Calculated properties

Within transition-state theory on ωB97M-V//r2SCAN+rVV10, the reaction SiMe2(tBu)(NMe2) → SiMe2(tBu)* + NMe2* (SiMe2(tBu)(NMe2) = (tert-butyl)(dimethylamino)dimethylsilane) on non-crystalline Al₂O₃ with 7.2 surface OH groups per square nanometer (supercell area 1.11 nm², p_gas = 10 Pa) (remark: r2SCAN+rVV10 missed its lab check on sticking probabilities; a lower path may exist; one patch of a glass that a learned potential made; other bonds change too; the slab has a lower form; with estimated vibrations) is found to have a log₁₀ of the net reaction rate per surface site (s⁻¹) at 150 °C, side reactions ignored of -16.9, a log₁₀ of the net reaction rate per surface site (s⁻¹) at 250 °C, side reactions ignored of -14.4, a log₁₀ of the net reaction rate per surface site (s⁻¹) at 350 °C, side reactions ignored of -12.7 and a log₁₀ of the net reaction rate per surface site (s⁻¹) at 450 °C, side reactions ignored of -11.5.

The reaction O-H* + SnCl4 → O-SnCl3* + HCl on non-crystalline SiO₂ with 4.1 surface OH groups per square nanometer (supercell area 1.45 nm², p_gas = 10 Pa) was studied in transition-state theory on r2SCAN+rVV10 (remark: this method missed its lab check on sticking probabilities; a lower path may exist; one patch of a glass that a learned potential made; the slab has a lower form), where its log₁₀ of the net reaction rate per surface site (s⁻¹) at 150 °C, side reactions ignored equals -0.2, its log₁₀ of the net reaction rate per surface site (s⁻¹) at 250 °C, side reactions ignored equals -0.1, its log₁₀ of the net reaction rate per surface site (s⁻¹) at 350 °C, side reactions ignored equals -0.2 and its log₁₀ of the net reaction rate per surface site (s⁻¹) at 450 °C, side reactions ignored equals -0.2.

The reaction Hf(NMe2)4 → C8H23HfN4* + H* (by C-H scission; Hf(NMe2)4 = tetrakis(dimethylamido)hafnium) at a full inhibitor layer of pivalic acid (bound by tBuCOOH → C5H9O2* + ½ H2; 3.8 per nm²), less one molecule per cell, on bare Ru(0001) (1.57 nm² cell, gas at 10 Pa) was studied in transition-state theory on r2SCAN+rVV10 (remark: not checked against measurements; assumes that the H is carried off; the inhibitors move aside, over an unknown barrier; with estimated vibrations), where its log₁₀ of the net reaction rate per surface site (s⁻¹) at 150 °C, side reactions ignored equals -0.7, its log₁₀ of the net reaction rate per surface site (s⁻¹) at 250 °C, side reactions ignored equals -1.8 and its log₁₀ of the net reaction rate per surface site (s⁻¹) at 350 °C, side reactions ignored equals -2.6.

The reaction [O]* + Ru(tmm)(CO)3 → [O]Ru(tmm)(CO)2* + CO (Ru(tmm)(CO)3 = tricarbonyl(trimethylenemethane)ruthenium) at a full inhibitor layer of acetic acid (bound by AcOH → C2H3O* + O* + ½ H2; 3.9 per nm²), less one molecule per cell, on clean Mo(110) surface (supercell area 1.54 nm², p_gas = 10 Pa) was studied in transition-state theory on rev-vdW-DF2//r2SCAN+rVV10 (remark: not checked against measurements; from a constrained structure, not a true saddle; the product can fall back, so it assumes a further step that takes 1 s; the top may be a constrained point on the way into the layer; with estimated vibrations), where its log₁₀ of the net reaction rate per surface site (s⁻¹) at 150 °C, side reactions ignored equals -4.2, its log₁₀ of the net reaction rate per surface site (s⁻¹) at 250 °C, side reactions ignored equals -6.0 and its log₁₀ of the net reaction rate per surface site (s⁻¹) at 350 °C, side reactions ignored equals -6.1.

The reaction Mo(PhEt)2 → Mo(PhEt)* + PhEt* (Mo(PhEt)2 = bis(ethylbenzene)molybdenum) at a full inhibitor layer of ethanol (bound by EtOH → C2H5O* + ½ H2; 6.7 per nm²), less one molecule per cell, on bare TiN(100) (1.78 nm² cell, gas at 10 Pa) was studied in transition-state theory on r2SCAN+rVV10 (remark: not checked against measurements; a by-product's leaving isn't counted; from a constrained structure, not a true saddle; with estimated vibrations), where its log₁₀ of the net reaction rate per surface site (s⁻¹) at 150 °C, side reactions ignored equals -28.3, its log₁₀ of the net reaction rate per surface site (s⁻¹) at 250 °C, side reactions ignored equals -23.3 and its log₁₀ of the net reaction rate per surface site (s⁻¹) at 350 °C, side reactions ignored equals -19.8.

The reaction Hf(NMe2)4 → C8H23HfN4* + H* (by C-H scission; Hf(NMe2)4 = tetrakis(dimethylamido)hafnium) at a full inhibitor layer of butanethiol (bound by BuSH → C4H9S* + ½ H2; 5.6 per nm²) on clean Cu(110) surface (supercell area 1.08 nm², p_gas = 10 Pa) was studied in transition-state theory on optB88-vdW//r2SCAN+rVV10 (remark: not checked against measurements; a surface atom is drawn up, over an unknown barrier; from a constrained structure, not a true saddle; the final products' energy is unknown; the inhibitors move aside, over an unknown barrier; with estimated vibrations), where its log₁₀ of the net reaction rate per surface site (s⁻¹) at 150 °C, side reactions ignored equals -39.6, its log₁₀ of the net reaction rate per surface site (s⁻¹) at 250 °C, side reactions ignored equals -33.1 and its log₁₀ of the net reaction rate per surface site (s⁻¹) at 350 °C, side reactions ignored equals -28.6.

The reaction [C6H5S]* + HfCl4 → Cl* + [C6H5S]HfCl3 at a full inhibitor layer of benzenethiol (bound by PhSH + NH2* → C6H5S* + NH3; 3.4 per nm²), less one molecule per cell, on amorphous Si3N4 with 4.3 NH2 and 4.3 NH per nm² (1.16 nm² cell, gas at 10 Pa) was studied in transition-state theory on r2SCAN+rVV10 (remark: not checked against measurements; an unconfirmed saddle; its edge-sharing tetrahedra may be unusually reactive; one patch of a glass that a learned potential made; the slab has a lower form; with estimated vibrations), where its log₁₀ of the net reaction rate per surface site (s⁻¹) at 150 °C, side reactions ignored equals -9.8, its log₁₀ of the net reaction rate per surface site (s⁻¹) at 250 °C, side reactions ignored equals -7.0 and its log₁₀ of the net reaction rate per surface site (s⁻¹) at 350 °C, side reactions ignored equals -6.2.

The reaction O-H* + HfCl4 → O-HfCl3* + HCl at a full inhibitor layer of ethanol (bound by EtOH + OH* → C2H5O* + H2O; 5.9 per nm²), less one molecule per cell, on non-crystalline HfO₂ with 6.7 surface OH groups per square nanometer (supercell area 1.19 nm², p_gas = 10 Pa) was studied in transition-state theory on HSE06-D3(BJ)//r2SCAN+rVV10 (remark: not checked against measurements; one patch of a glass that a learned potential made; with estimated vibrations), where its log₁₀ of the net reaction rate per surface site (s⁻¹) at 150 °C, side reactions ignored equals -4.0, its log₁₀ of the net reaction rate per surface site (s⁻¹) at 250 °C, side reactions ignored equals -3.5 and its log₁₀ of the net reaction rate per surface site (s⁻¹) at 350 °C, side reactions ignored equals -3.1.

Within transition-state theory on optB88-vdW//r2SCAN+rVV10, the reaction Hf(NMe2)4 → C8H23HfN4* + H* (by C-H scission; Hf(NMe2)4 = tetrakis(dimethylamido)hafnium) at a full inhibitor layer of 3-hexyne (bound by hexyne → C6H9* + ½ H2; 3.0 per nm²) on clean Pt(111) surface (supercell area 1.67 nm², p_gas = 10 Pa) (remark: not checked against measurements; a product has no bond to the surface, and might desorb; assumes that the H is carried off; with estimated vibrations) is found to have a log₁₀ of the net reaction rate per surface site (s⁻¹) at 150 °C, side reactions ignored of -11.7, a log₁₀ of the net reaction rate per surface site (s⁻¹) at 250 °C, side reactions ignored of -10.6 and a log₁₀ of the net reaction rate per surface site (s⁻¹) at 350 °C, side reactions ignored of -9.9.

Within transition-state theory on optB88-vdW//r2SCAN+rVV10, the reaction [C2H5S]* + HfCl4 → Cl* + [C2H5S]HfCl3 at a full inhibitor layer of ethanethiol (bound by EtSH → C2H5S* + ½ H2; 6.1 per nm²) on bare W(110) (1.48 nm² cell, gas at 10 Pa) (remark: not checked against measurements; from a constrained structure, not a true saddle; the separated products may be too high; the top may be a constrained point on the way into the layer; with estimated vibrations) is found to have a log₁₀ of the net reaction rate per surface site (s⁻¹) at 150 °C, side reactions ignored of -23.1, a log₁₀ of the net reaction rate per surface site (s⁻¹) at 250 °C, side reactions ignored of -18.9 and a log₁₀ of the net reaction rate per surface site (s⁻¹) at 350 °C, side reactions ignored of -16.1.

The reaction BuSH → SBu* + H* (by S-H scission; BuSH = butanethiol) on hydroxylated m-ZrO₂(1̄11), bridging OH coverage 4.5 nm⁻² (supercell area 1.33 nm², p_gas = 10 Pa) was studied in transition-state theory on rev-vdW-DF2//r2SCAN+rVV10 (remark: this method missed its lab check on sticking probabilities; includes a rearrangement of the surface; the product can fall back, so it assumes a further step that takes 1 s), where its log₁₀ of the net reaction rate per surface site (s⁻¹) at 150 °C, side reactions ignored equals -1.8, its log₁₀ of the net reaction rate per surface site (s⁻¹) at 250 °C, side reactions ignored equals -4.1, its log₁₀ of the net reaction rate per surface site (s⁻¹) at 350 °C, side reactions ignored equals -5.7 and its log₁₀ of the net reaction rate per surface site (s⁻¹) at 450 °C, side reactions ignored equals -6.9.

The reaction [C4H12NSi]H* + Ru(EtCp)2 → [C4H12NSi]Ru(EtCp)* + EtCpH (Ru(EtCp)2 = bis(ethylcyclopentadienyl)ruthenium) at a full inhibitor layer of bis(dimethylamino)dimethylsilane (bound by SiMe2(NMe2)2 + 2 H* → SiC4H13N* + C2H7N; 2.0 per nm²) on amorphous WO₃ with 4.1 × 10¹⁴ OH/cm² (model of W native oxide) (supercell area 1.46 nm², p_gas = 10 Pa) was studied in transition-state theory on ωB97M-V//r2SCAN+rVV10 (remark: not checked against measurements; a structure isn't fully relaxed; from a constrained structure, not a true saddle; one patch of a glass that a learned potential made; the final products' energy is unknown; with estimated vibrations), where its log₁₀ of the net reaction rate per surface site (s⁻¹) at 150 °C, side reactions ignored equals -53.2, its log₁₀ of the net reaction rate per surface site (s⁻¹) at 250 °C, side reactions ignored equals -43.3 and its log₁₀ of the net reaction rate per surface site (s⁻¹) at 350 °C, side reactions ignored equals -36.5.

The reaction MoO2Cl2 → MoOCl* + O* + Cl* (in which further bonds part too, opening one of the surface's Si-Si bonds, with one of its O inserted into a bond of the surface) on silicon (100) surface, 2×1 dimer reconstruction, with one chlorine atom on each dimer atom (supercell area 1.18 nm², p_gas = 10 Pa) was studied in transition-state theory on r2SCAN+rVV10 (remark: this method missed its lab check on sticking probabilities; a lower path may exist; a structure isn't fully relaxed; its electronic state is in doubt; other bonds change too; the product can fall back, so it assumes a further step that takes 1 s; the saddle may be that of another motion; with estimated vibrations), where its log₁₀ of the net reaction rate per surface site (s⁻¹) at 150 °C, side reactions ignored equals -25.7, its log₁₀ of the net reaction rate per surface site (s⁻¹) at 250 °C, side reactions ignored equals -23.5, its log₁₀ of the net reaction rate per surface site (s⁻¹) at 350 °C, side reactions ignored equals -22.0 and its log₁₀ of the net reaction rate per surface site (s⁻¹) at 450 °C, side reactions ignored equals -20.8.

The reaction Ru(tmm)(CO)3 → Ru(tmm)(CO)2* + CO (Ru(tmm)(CO)3 = tricarbonyl(trimethylenemethane)ruthenium) at a full inhibitor layer of (dimethylamino)trimethylsilane (bound by SiMe3(NMe2) + H* → SiC3H9* + C2H7N; 3.4 per nm²), less one molecule per cell, on non-crystalline InGaZnO₄ with 6.9 surface OH groups per square nanometer (supercell area 1.16 nm², p_gas = 10 Pa) was studied in transition-state theory on rev-vdW-DF2//r2SCAN+rVV10 (remark: not checked against measurements; from a constrained structure, not a true saddle; one patch of a glass that a learned potential made; the slab has a lower form; with estimated vibrations), where its log₁₀ of the net reaction rate per surface site (s⁻¹) at 150 °C, side reactions ignored equals -25.7, its log₁₀ of the net reaction rate per surface site (s⁻¹) at 250 °C, side reactions ignored equals -20.9 and its log₁₀ of the net reaction rate per surface site (s⁻¹) at 350 °C, side reactions ignored equals -17.6.